Computed values

[transition-state theory on r2SCAN+rVV10] amorphous MoO3 with 4.1 OH per nm² (a model of molybdenum's native oxide), carrying the product of Mo(CO)6 → Mo(CO)5* + CO, H2 adsorbed, 1.46 nm² cell, gas at 10 Pa (remark: not checked against measurements; one patch of a glass that a learned potential made; the precursor's own reaction is doubtful): log10 of the equilibrium fractional coverage by the intact molecule, ignoring reactions (250 °C) = -7.9
[r2SCAN+rVV10//rev-vdW-DF2] atomic Cl overlayer on the Ni-Si co-terminated (111) face of NiSi, lateral cell area: 1.16 nm² (remark: not checked against measurements; the surface itself rearranges): mean formation energy per adsorbate (11.2 per nm², against Cl2(g)) = -1.71 eV
[r2SCAN-D4//ωB97X-D3(BJ)] gas-phase dissociative electron attachment e⁻ + MoCp2(NH2) → MoCp2⁻ + NH2 (remark: not checked against measurements): thermochemical threshold energy at 0 K = 1.79 eV
[r2SCAN+rVV10] (001) slab in vacuum with 6 cation layers cleaved from bulk θ-Al2O3 (space group C2/m), indexed on a 11.8 × 2.9 × 5.6 Å cell, 2×1 cell, with 1 × (O replaced by 2 Cl) on each face per 34 Å² cell (remark: not checked against measurements): effective coordination number in cation layer 1 (counted from the surface, mean of both faces) = 4.5, effective coordination number in cation layer 2 (counted from the surface, mean of both faces) = 4.9, effective coordination number in cation layer 3 (counted from the surface, mean of both faces) = 4.9
[rev-vdW-DF2] Ti5Si3 [P63/mcm], (10-10) surface, outer planes as cut: Ti2/Si2/Si2/Ti2 at depths of 0.0/0.4/1.8/2.1 Å (remark: not checked against measurements): work function = 4.07 eV; vs experiment: Ti5Si3 (P63/mcm): work function 3.71 eV
[rev-vdW-DF2] net ALD reaction Mo(CO)6(g) + 2 SiH4(g) → MoSi2(s) + 4 H2(g) + 6 CO(g) (remark: this method missed its lab check, putting depositions too far uphill): electronic reaction energy = 3.27 eV, reaction free energy with each gas at 1 bar (200 °C) = -1.48 eV, reaction free energy with each gas at 1 bar (300 °C) = -2.38 eV, reaction free energy with each gas at 1 bar (400 °C) = -3.27 eV
[r2SCAN-D4//ωB97X-D3(BJ) (ωB97X-V for some structures)] reactant complex of the gas-phase oxidative addition CoCp(CO) + SiH2Cl2 → Co(SiH2Cl)CpCl(CO), multiplicity = 3 (remark: not checked against measurements): enthalpy at 298 K relative to the separated reactants = -12.9 kJ/mol
[r2SCAN+rVV10] polar o-phase (Pca21) Hf0.5Zr0.5O2 (001) layer between two grounded Co-terminated CoSi2 (001) contacts, 8 cation planes thick, ordered alloy, fluorite-type CoSi2 strained to fit the film, abrupt single-domain model, polarization counted from cubic fluorite, polarized from bottom to top, with one O vacancy in the outermost layer at the top interface, one per 53 Å², neutral cell, planes counted from the interface that the polarization points away from (remark: not checked against measurements; the electrode is strained by up to 5.1%): density of states at the Fermi level in cation plane 7 = 0.018 per eV per cation, density of states at the Fermi level in cation plane 8 = 0.19 per eV per cation
[DD-RSH-CAM] C-type Dy2O3, tantalum at an interstitial site (remark: a lower state may be missing; an unsure finite-size correction; a charge may not be stable; this method missed its lab check on levels): emission width at 300 K (hole capture at charge +4) = 0.71 eV
[ωB97X-D3(BJ)] the reactant complex of the gas-phase protolysis IrCl3 + CH3OH → Ir(CH3O)Cl2 + HCl, triplet: entropy at 298 K and 1 bar relative to the separated reactants = -157.3 J/(mol K), total Hirshfeld charge on the first reactant's atoms = -0.28 e, net spin population on the first reactant's atoms = 1.95
[RPBE//rev-vdW-DF2] the reaction RhCl(PF3)2* + AlH2* → Rh(PF3)2* + AlH2Cl* on Rh(111) (remark: this method puts whole depositions too far uphill; a bond is so stretched that an adsorbate may be little more than its pieces): reaction energy (each species adsorbed separately) = -1.22 eV
[r2SCAN-D4//ωB97X-D3(BJ)] the gas-phase dissociative ionization e⁻ + GaMe3(CO) → GaMe2(CO)⁺ + CH3 + 2 e⁻ (remark: not checked against measurements): thermochemical threshold energy at 0 K = 8.72 eV